## Cu2SiS3 (space group Cc)
a learned potential, quasi-harmonic to first order, on a structure that the potential relaxed and DFT didn't results
average linear thermal expansion coefficient at room temperature (machine-learning potential): 10.3 ×10⁻⁶ K⁻¹
linear thermal expansivity α averaged over 300–1000 K with a machine-learned force field: 11.4 ×10⁻⁶ K⁻¹
average Grüneisen parameter at room temperature from a machine-learning potential: 1.269
thermal pressure coefficient at room temperature from a machine-learning potential: 2.59 MPa/K

## ZnInAsSe (space group R3m)
HSE06+D3 results
computed band-gap energy: 1.11 eV

## K3Pt4Pb4 (space group I-43m)
DFT-r2SCAN results
average volume per atom: 27.4 Å3/atom

## Er4PtCd (space group F-43m), (111)-oriented surface
DFT-r2SCAN results
surface energy per unit area: 1.14 J m⁻²

## TaNb12In3 (space group Fm-3)
DFT-r2SCAN results
formation enthalpy: -0.08 eV per atom

## titanium(III) oxyfluoride (space group P4/mmm)
rev-vdW-DF2 results
magnetic moment: 0.00 μ_B/atom

## CuCdAlTe3 (space group Cm)
full matrix elements in PBEsol, on HSE06's bands results
electron mobility μe (full matrix elements): 1400 cm² V⁻¹ s⁻¹

## MnIr2 (space group Immm)
DFT-r2SCAN results
largest site-resolved magnetic moment: 3.35 μB
magnetic polarization J: 0.00 T
absolute value of the spin polarization at EF: 0.00 %
FM stabilisation energy against the most favourable competing order: -173 meV per magnetic atom

## Sc2Co2Ni15 (space group R-3m)
DFT-r2SCAN results
largest site-resolved magnetic moment: 1.98 μB
magnetic polarization J: 0.58 T
absolute value of the spin polarization at EF: 68 %
FM stabilisation energy against the most favourable competing order: 23 meV per magnetic atom

## Zn2ScSbO6 (space group R3)
r2SCANh results
ε∞: 4.01
min. optical phonon freq. (Γ point): 129 cm^-1
ω_max(Γ) with LO–TO splitting: 715 cm^-1

## Ga2VO4 (space group Imma)
r2SCAN+U results
remark: without scattering by electrons or spins
κph,a (300 K, r2SCAN+U BTE): 22.90 W/mK
lattice thermal conductivity along the b axis at room temperature (BTE, r2SCAN+U): 22.98 W/mK
κL along c at room temperature (r2SCAN+U, phonon BTE): 25.62 W/mK
maximum directional κL at room temperature from the r2SCAN+U phonon Boltzmann transport equation: 25.62 W/mK
average lattice thermal conductivity of the isotopically pure crystal at room temperature (BTE, r2SCAN+U): 24.04 W/mK

## Be4Te3Se (space group P-4m2)
Boltzmann equation in r2SCAN results
proportion of κL due to wave-like phonon tunnelling at room temperature (Boltzmann equation, r2SCAN): 0.23 %
κL,max/κL,min at room temperature (r2SCAN, BTE): 1.46
smallest eigenvalue of the κL tensor at room temperature (r2SCAN-BTE): 30.46 W/mK
mean relative phonon linewidth at room temperature (BTE, r2SCAN): 0.35 %
average lattice thermal conductivity at room temperature (r2SCAN): 39.7 W/mK

## Ca3Al3NbSi2O14 (space group P321)
DFT-r2SCAN results
B0: 113 GPa

## SbSiTe3 (space group R-3)
DFT-r2SCAN results
density ρ: 5.18 g/cm3
formation energy ΔEcp relative to the most competing phases: -22 meV/atom
cohesive energy of the solid: 2.95 eV per atom

## RbBaMn4As4 (space group P4/mmm), (001)-oriented surface
DFT-r2SCAN results
surface energy per unit area: 0.30 J m⁻²

## DyNiGa4 (space group Cmcm)
DFT-r2SCAN results
formation enthalpy: -0.57 eV per atom